Computed values

crystal & method & extra volume due to the impurity atom [Å^3] & energy change remaining after removal of the dopant [eV] & magnitude of the residual volume change after removing the dopant [Å^3] \\
\hline
As dopant occupying Si site 23 in the amorphous Ti$_{0.50}$Si$_{0.50}$ contact film on Si (wide sample 7, neighboring atoms: 7 Ti and 2 Si) & r²SCAN & 3.38 & 0.0016 & 0.049 \\
Al_Si at the a-Ti$_{0.50}$Si$_{0.50}$/Si contact (sample 6, plane 1, site 3, neighbours: 4 Ti, 2 Si) & r²SCAN & 4.81 & 0.00096 & 0.16 \\
substitutional antimony impurity at the a-Ni$_{0.50}$(Si,Ge)0.50-on-Si$_{0.5}$Ge$_{0.5}$ contact (sample 4, atomic plane 4, Si site 1, first shell of 1 Ge and 3 Si) & r²SCAN & 9.49 & 0.00089 & 0.085 \\
As for Ge in plane 1 (site 3, with 1 Ti, 2 Ge and 1 Si as neighbours) at a contact of amorphous Ti0.33(Si,Ge)0.67 on Si0.5Ge0.5, sample 2 & r²SCAN & 1.61 & 0.00017 & 0.16 \\
amorphous Ti$_{0.50}$(Si,Ge)0.50 contact to Si$_{0.5}$Ge$_{0.5}$ with Si replaced by P at film site 19 (neighbouring atoms 7 Ti, 1 Ge and 1 Si, wide sample 3) & r²SCAN & 2.42 & 0.0017 & 0.058 \\
substitutional selenium impurity at the a-Ti$_{0.50}$(Si,Ge)0.50-on-Si$_{0.5}$Ge$_{0.5}$ contact (sample 13, atomic plane 3, Si site 2, first shell of 1 Ge and 3 Si) & r²SCAN & 8.68 & 0.00095 & 0.096 \\
P at film void site 2 (neighbors Ti ×3, Si ×5) in a-Ti$_{0.50}$Si$_{0.50}$/Si contact stack sample #23 & r²SCAN & 8.41 & 0.00045 & 0.050 \\
antimony dopant replacing germanium at site 1 of atomic plane 5 (coordinated by 4 Ge) at the interface between germanium and amorphous Ti$_{0.50}$Ge$_{0.50}$, sample 1 & r²SCAN & 9.30 & 0.00019 & 0.30 \\
As_Si at the a-Co$_{0.50}$Si$_{0.50}$/Si contact (sample 2, plane 1, site 3, neighbours: 4 Co, 2 Si) & r²SCAN & 3.87 & 0.00040 & 0.16 \\
arsenic dopant replacing silicon at site 1 of atomic plane 1 (coordinated by 4 Si) at the interface between silicon and amorphous Pt$_{0.50}$Si$_{0.50}$, sample 1 & r²SCAN & 2.13 & 0.00032 & 0.024 \\
B for Si in the film (site 11, with 7 Ti and 2 Si as neighbours) at a contact of amorphous Ti0.50Si0.50 on Si, sample 7 & r²SCAN & -7.97 & 0.00094 & 0.047 \\
Al for Si in plane 2 (site 4, with 2 Co and 3 Si as neighbours) at a contact of amorphous Co0.50Si0.50 on Si, sample 1 & r²SCAN & 3.56 & -9e-05 & 0.0042 \\
Ga_Ge substitutional defect with 1 Ti, 3 Ge and 1 Si nearest neighbors at site 4 in plane 2 of Si$_{0.5}$Ge$_{0.5}$/a-Ti$_{0.33}$(Si,Ge)0.67 interface sample 4 & r²SCAN & -0.947 & 0.00060 & 0.13 \\
In_Si at the a-Co$_{0.50}$Si$_{0.50}$/Si contact (sample 1, plane 1, site 2, neighbours: 3 Co, 4 Si) & r²SCAN & 5.05 & 0.00017 & 0.12 \\
B for Si in plane 3 (site 1, with 2 Ge and 2 Si as neighbours) at a contact of amorphous Ti0.50(Si,Ge)0.50 on Si0.5Ge0.5, sample 6 & r²SCAN & -12.8 & -6e-05 & 0.049 \\
tin dopant replacing silicon at site 1 of atomic plane 4 (coordinated by 4 Si) at the interface between silicon and amorphous Mo$_{0.33}$Si$_{0.67}$, sample 2 & r²SCAN & 9.37 & -0.0015 & 1.5 \\